Calculated properties

- ordered Ga₀.₂Al₀.₈P (Cm), neutral Cu in an interstitial position, 30-atom simulation cell, with respect to the elemental phases: MACE-MPA-0+D3(BJ) (machine-learned potential) energy of formation 1.6 eV
- indium gallium phosphide (In₅GaP₆) (P3m1), neutral In monovacancy (site 3 of 5), 36-atom simulation cell, with respect to the elemental phases: PET-OMat-S+D3(BJ) (machine-learned potential) energy of formation 4.1 eV
- Ag-Cu-Ni-Sn compound Ag₃CuNi₂Sn₂ (Amm2), neutral Cu monovacancy, 32-atom simulation cell, with respect to the elemental phases: PBEsol energy of formation 0.4 eV
- Cu-Al compound Cu₂Al₃ (P1̄), neutral Cu monovacancy, 35-atom simulation cell, Cu-rich chemical potentials: PET-OMAD-S (machine-learned potential) energy of formation 0.9 eV
- ordered Mg₀.₅Cd₀.₂₅Zn₀.₂₅O (P3m1), neutral Zn monovacancy, 32-atom simulation cell, with respect to the elemental phases: PBEsol energy of formation 5.8 eV
- Sr2TiSnO6 (I4/m), neutral Sr vacancy, 30-atom cell, from the pure elements: PBE energy of formation 8.6 eV
- tetragonal ZrO₂, neutral Zr self-interstitial, 24-atom simulation cell, Zr-rich chemical potentials: PET-OMat-S (machine-learned potential) energy of formation 3.5 eV
- cubic GaAs, neutral As self-interstitial, 32-atom simulation cell, As-rich chemical potentials: PBEsol energy of formation 3.3 eV
- Ba2MgReO6 (Fm-3m), neutral Ba vacancy, 30-atom cell, from the pure elements: MACE-MPA-0 (machine-learned potential) energy of formation 4.1 eV
- B2 OsZr, neutral Zr-on-Os antisite, 32-atom simulation cell, Zr-rich chemical potentials: PET-OMAD-S (machine-learned potential) energy of formation 0.9 eV
- chromium titanium zirconium nitride (CrTiZrN₃) (P3m1), neutral Ti-on-Cr antisite, 24-atom simulation cell, with respect to the elemental phases: PBE energy of formation -2.4 eV
- TaWS2Se2 (P3m1), neutral W-on-Ta antisite, 24-atom cell, from the pure elements: PET-OMAD-S (machine-learned potential) (remark: doubtful: it includes the strain energy of another functional's geometry) energy of formation 0.6 eV